We ran rev-vdW-DF2 on ordered WSe1.5Te0.5 (space group P3m1) and found that its a is 3.359 Å, its cell length c is 13.35 Å, its D_calc is 9.323 g cm⁻³, its nearest-neighbor distance averaged over all atoms is 2.581 Å, its minimum first-shell coordination distance d_min of W is 2.549 Å and its distance from W to its farthest first-shell neighbor is 2.719 Å.
We ran DFT-PBEsol on ordered AlAs0.875Sb0.125 (space group Pm) and found that its a is 9.670 Å, its unit-cell edge length b is 4.051 Å, its cell length c is 9.670 Å, its D_calc is 3.784 g cm⁻³, its nearest-neighbor distance averaged over all atoms is 2.470 Å and its conventional unit cell angle β is 92.94 °.